DFT results

DFT-r2SCAN run on BAl6N6As (No. 160) (remark: without LO-TO splitting) finished: highest zone-center phonon frequency = 1122 cm⁻¹
GFN1-xTB (tight binding) run on SnSiGe2 (P3m1), +3% biaxial strain in the (0001) plane finished: energy relative to the unstrained cell = 16.37 meV/atom, mean in-plane stress, positive in tension = 3.262 GPa
DFT-HSE06 run on PbGa2MgN4 (No. 121), lattice fixed to that of MgGa2SnN4 finished: calculated smallest direct gap = 1.819 eV
DFT-PBEsol run on AgZnVSO3 (P1) finished: volume = 16 Å³ per atom
DFT-r2SCAN run on Y2Ir2Cd (Immm) finished: resistivity at 300 K = 50 μΩ cm
DFT-HSE06 run on β-Y2Si2O7 (No. 12), +0.75% (100) biaxial strain finished: calculated band gap = 6.6 eV
SG4 run on BaLa2ZnS5 (I4/mcm) finished: formation energy = -1.9 eV per atom
SCAN run on LiIr3 (No. 123), lattice fixed to that of Ir3Zn (remark: doubtful) finished: density of states within about 0.2 eV of the Fermi level = 0.662 states/eV per atom